{"formula": "Pt9Sc2Ti", "sg": "#123", "case": "neutral scandium-site vacancy, 24-atom cell, from the pure elements", "xc": "LDA", "remark": "doubtful: it includes the strain energy of another functional's geometry", "formation energy E_f [eV]": 6.4}
{"formula": "RbMgBO3", "sg": "P213", "case": "neutral Li interstitial, 24-atom cell, from the pure elements", "xc": "PET-OMat-S+D3(BJ) (machine-learned potential)", "formation energy E_f [eV]": 1.0}